Q: What does rev-vdW-DF2 give for the Al(111) slab with a single I-for-Al substitution at 2.4 Å depth (I displaced from the lattice site after relaxation) (remark: in this small cell a structure with slid planes lies lower)?
A: The height h of I above the top atoms of the bare surface is -1.37 Å, the I displacement from the ideal lattice site is 1.02 Å, the closest iodine–aluminum contact distance is 2.87 Å, the partial charge on I from Bader analysis is -0.94 e and the Δr_max (host atoms) is 0.92 Å.

Q: What does rev-vdW-DF2 give for a single I-for-Sc substitution 0.2 Å under the mixed Al–Sc termination of Al3Sc(111) (I displaced from the lattice site after relaxation)?
A: The height h of I above the top atoms of the bare surface is 1.74 Å, the I displacement from the ideal lattice site is 2.32 Å, the closest iodine–aluminum contact distance is 2.80 Å, the partial charge on I from Bader analysis is -0.71 e and the Δr_max (host atoms) is 0.23 Å.

Task: estimate the rev-vdW-DF2 result for stepped Ir(211) with one Ir atom at a depth of 2.2 Å replaced by I (remark: metastable, as a structure with a displaced host atom lies over 1 eV lower).
Answer: height h of I above the top atoms of the bare surface -1.95 Å, I displacement from the ideal lattice site 0.31 Å, closest iodine–iridium contact distance 2.59 Å, partial charge on I from Bader analysis 0.62 e and Δr_max (host atoms) 0.20 Å

Q: What does rev-vdW-DF2 give for I in place of one Cu atom 2.5 Å below the Cu(110) surface (remark: metastable, as a structure with a displaced host atom lies lower)?
A: The height h of I above the top atoms of the bare surface is -2.41 Å, the I displacement from the ideal lattice site is 0.06 Å, the closest iodine–copper contact distance is 2.63 Å, the partial charge on I from Bader analysis is -0.10 e and the Δr_max (host atoms) is 0.40 Å.

Task: estimate the rev-vdW-DF2 result for I in place of one Si atom 0.4 Å below the Si-terminated NbSi2(10-12) surface (I relaxes off the site).
Answer: height h of I above the top atoms of the bare surface 0.45 Å, I displacement from the ideal lattice site 0.94 Å, closest iodine–niobium contact distance 2.88 Å, closest iodine–silicon contact distance 3.29 Å, partial charge on I from Bader analysis -0.42 e and Δr_max (host atoms) 0.13 Å

Q: What does rev-vdW-DF2 give for the (111) face of platinum with one iodine atom incorporated substitutionally in its first atomic layer (I displaced from the lattice site after relaxation)?
A: The height h of I above the top atoms of the bare surface is 1.86 Å, the I displacement from the ideal lattice site is 2.32 Å, the closest iodine–platinum contact distance is 2.61 Å, the partial charge on I from Bader analysis is 0.12 e and the Δr_max (host atoms) is 0.11 Å.

Task: estimate the rev-vdW-DF2 result for I in place of one Mo atom 4.6 Å below the Si-terminated hexagonal MoSi2(10-11) surface (remark: metastable, as a structure with a displaced host atom lies lower).
Answer: height h of I above the top atoms of the bare surface -3.88 Å, I displacement from the ideal lattice site 0.75 Å, closest iodine–silicon contact distance 2.54 Å, closest iodine–molybdenum contact distance 2.74 Å, partial charge on I from Bader analysis -0.42 e and Δr_max (host atoms) 0.73 Å

Q: What does rev-vdW-DF2 give for the Pd(111) slab with a single I-for-Pd substitution at 2.3 Å depth?
A: The height h of I above the top atoms of the bare surface is -2.02 Å, the I displacement from the ideal lattice site is 0.24 Å, the closest iodine–palladium contact distance is 2.72 Å, the partial charge on I from Bader analysis is 0.46 e and the Δr_max (host atoms) is 0.17 Å.

Q: What does rev-vdW-DF2 give for a single I_Al defect 4.0 Å beneath the Al-terminated Al3Ta(110) surface?
A: The height h of I above the top atoms of the bare surface is -3.87 Å, the I displacement from the ideal lattice site is 0.10 Å, the closest iodine–tantalum contact distance is 2.70 Å, the closest iodine–aluminum contact distance is 2.94 Å, the partial charge on I from Bader analysis is -1.02 e and the Δr_max (host atoms) is 0.13 Å.

Q: What does rev-vdW-DF2 give for Si-terminated MnP-type RhSi(011) with one Si atom replaced by I at a depth of 4.2 Å (crystal axes b, a, c in order of increasing length) (remark: a whole plane shifted sideways, so it may depend on the slab's size)?
A: The height h of I above the top atoms of the bare surface is -4.15 Å, the I displacement from the ideal lattice site is 0.36 Å, the closest iodine–rhodium contact distance is 2.57 Å, the closest iodine–silicon contact distance is 2.95 Å, the partial charge on I from Bader analysis is 0.23 e and the Δr_max (host atoms) is 0.55 Å.

Q: What does rev-vdW-DF2 give for I in place of one Al atom 2.7 Å below the Al-terminated γ-TiAl(110) surface (indices of the four-atom cell)?
A: The height h of I above the top atoms of the bare surface is -2.66 Å, the I displacement from the ideal lattice site is 0.07 Å, the closest iodine–aluminum contact distance is 2.86 Å, the closest iodine–titanium contact distance is 2.89 Å, the partial charge on I from Bader analysis is -1.21 e and the Δr_max (host atoms) is 0.20 Å.

Q: What does rev-vdW-DF2 give for one iodine atom substituting for silicon in the uppermost plane of the silicon-terminated (112) face of tetragonal WSi2 (I displaced from the lattice site after relaxation)?
A: The height h of I above the top atoms of the bare surface is 1.37 Å, the I displacement from the ideal lattice site is 1.78 Å, the closest iodine–tungsten contact distance is 2.80 Å, the partial charge on I from Bader analysis is -0.38 e and the Δr_max (host atoms) is 0.31 Å.

Q: What does rev-vdW-DF2 give for I in place of one N atom in the top plane of the N-terminated ε-TaN(10-11) surface (I displaced from the lattice site after relaxation) (remark: metastable, as the impurity lies lower away from the site)?
A: The height h of I above the top atoms of the bare surface is 1.72 Å, the I displacement from the ideal lattice site is 1.88 Å, the closest iodine–tantalum contact distance is 2.82 Å, the partial charge on I from Bader analysis is -0.51 e and the Δr_max (host atoms) is 0.17 Å.

Task: estimate the rev-vdW-DF2 result for a single I-for-Ru substitution 4.2 Å under the mixed Al–Ru termination of RuAl(110).
Answer: height h of I above the top atoms of the bare surface -3.97 Å, I displacement from the ideal lattice site 0.25 Å, closest iodine–ruthenium contact distance 2.74 Å, closest iodine–aluminum contact distance 2.77 Å, partial charge on I from Bader analysis -0.65 e and Δr_max (host atoms) 0.40 Å

Task: estimate the rev-vdW-DF2 result for the Ti(0001) slab with a single I-for-Ti substitution at 4.5 Å depth (remark: magnetic, but relaxed without spin).
Answer: height h of I above the top atoms of the bare surface -4.45 Å, I displacement from the ideal lattice site 0.08 Å, closest iodine–titanium contact distance 2.94 Å, partial charge on I from Bader analysis -1.27 e and Δr_max (host atoms) 0.13 Å

Q: What does rev-vdW-DF2 give for Ni-terminated δ-Ni2Si(100) with I substituted for one Si atom 3.5 Å below the surface (lattice parameters b < a < c, I moves off the lattice site on relaxation) (remark: a host atom moved far off its site)?
A: The height h of I above the top atoms of the bare surface is -2.42 Å, the I displacement from the ideal lattice site is 1.11 Å, the closest iodine–nickel contact distance is 2.46 Å, the partial charge on I from Bader analysis is 0.10 e and the Δr_max (host atoms) is 1.44 Å.

Q: What does rev-vdW-DF2 give for I in place of one Si atom in the top plane of the Ru/Si-terminated CsCl-type RuSi(110) surface (I displaced from the lattice site after relaxation)?
A: The height h of I above the top atoms of the bare surface is 1.38 Å, the I displacement from the ideal lattice site is 1.39 Å, the closest iodine–ruthenium contact distance is 2.94 Å, the closest iodine–silicon contact distance is 3.27 Å, the partial charge on I from Bader analysis is -0.17 e and the Δr_max (host atoms) is 0.17 Å.

Q: What does rev-vdW-DF2 give for substitutional I at a top-layer Al site of the Al/Rh-terminated RhAl(110) surface (I displaced from the lattice site after relaxation)?
A: The height h of I above the top atoms of the bare surface is 1.19 Å, the I displacement from the ideal lattice site is 1.19 Å, the closest iodine–rhodium contact distance is 2.88 Å, the closest iodine–aluminum contact distance is 3.25 Å, the partial charge on I from Bader analysis is -0.14 e and the Δr_max (host atoms) is 0.11 Å.